Simulation summary

Compound & Functional & Remark & Result \\
\hline
a-Te$_{64}$As$_{36}$ & r2SCAN with HSE06's shift & a learned potential made the glass; this method failed a lab check: Tauc gap, between like materials & calculated optical band gap E$_g$ from the Tauc plot 0.665 eV \\
amorphous Hf62Si25Zr13 oxynitride with 47% N & r2SCAN with HSE06's shift & a learned potential made the glass & calculated optical band gap E$_g$ from the Tauc plot 3.48 eV; RI at 633 nm 2.302 \\
a-Ge$_{42}$Sb$_{24}$Se$_{23}$Te$_{11}$ & r2SCAN with HSE06's shift & a learned potential made the glass; this method failed a lab check: Tauc gap, between like materials & calculated optical band gap E$_g$ from the Tauc plot 0.377 eV \\
a-Te$_{78}$Ge$_{13}$Sb$_9$ & r2SCAN with HSE06's shift & a learned potential made the glass; this method failed a lab check: Tauc gap, between like materials & calculated optical band gap E$_g$ from the Tauc plot 0.499 eV \\
a-Si$_{0.56}$Al$_{0.25}$Zr$_{0.19}$O$_{1.27}$N$_{0.4}$ & r2SCAN with HSE06's shift & a learned potential made the glass & calculated optical band gap E$_g$ from the Tauc plot 4.28 eV; RI at 633 nm 1.830 \\
a-SiO$_2$-Al$_2$O$_3$-Li$_2$O (molar ratio 75.8:14.9:9.3) & r2SCAN with HSE06's shift & a learned potential made the glass & calculated optical band gap E$_g$ from the Tauc plot 6.71 eV; RI at 633 nm 1.510 \\
a-La$_{0.54}$Y$_{0.24}$Al$_{0.22}$O$_{0.63}$N$_{0.58}$ & r2SCAN with HSE06's shift & a learned potential made the glass & calculated optical band gap E$_g$ from the Tauc plot 2.89 eV; RI at 633 nm 2.346 \\
a-Nb$_2$O$_5$-La$_2$O$_3$-HfO$_2$ (molar ratio 38.7:29.4:31.9) & r2SCAN with HSE06's shift & a learned potential made the glass & calculated optical band gap E$_g$ from the Tauc plot 4.41 eV; RI at 633 nm 2.136 \\